| Crystal | Symmetry | Case | Functional | Result | experimental value |
|---|---|---|---|---|---|
| CSi₃Sn₂ | Imm2 | - | HSE03 | lowest q = 0 optical phonon frequency ν_opt (minus sign if imaginary) 63.14 cm-1 | - |
| Mo₂Se₅Ta₂Te₃ | P3m1 | - | r²SCAN+rVV10 | electronic DOS in a window of about ±0.4 eV centered on the Fermi energy 0.284 states/eV per atom; spin polarization near the Fermi level -2.38 %; maximum local spin moment 0.419 μB | - |
| LuCuO₂ (lutetium copper oxide) | R3̄m | ε_biax = +1% in the (101̄0) plane | hybrid DFT (HSE06) | V/N 14.9 A^3/atom | - |
| wurtzite AlSb | P63mc | - | hybrid DFT (HSE06) | computed minimum direct band gap 1.643 eV | AlSb (zincblende, F-43m): smallest direct gap 2.3 eV (295 K, critical point E0, electroreflectance) |